Simulation summary

According to r²SCAN+rVV10, HfCl4 adsorbed on a full inhibitor layer of hexanethiol (bound by HexSH → C6H13S* + ½ H2; 6.1 per nm²), less one molecule per cell, on bare W(110) (1.48 nm² cell) (remark: the reference layer relaxed to a lower form) has a shortest distance from the molecule's Hf to an inhibitor's H of 3.23 Å, a height of the precursor's Hf above the undisturbed layer's top heavy atom of 1.9 Å and a net Bader charge of the adsorbed molecule of -0.07 e.

According to r²SCAN+rVV10, tetrakis(dimethylamido)hafnium adsorbed on a full inhibitor layer of pivalic acid (bound by tBuCOOH → C5H9O2* + ½ H2; 3.8 per nm²), less one molecule per cell, on clean (0001) facet of Ru (cell footprint 1.57 nm²) has a shortest distance from the molecule's Hf to an inhibitor's H of 2.85 Å, a height of the precursor's Hf above the undisturbed layer's top heavy atom of 1.2 Å and a net Bader charge of the adsorbed molecule of 0.01 e.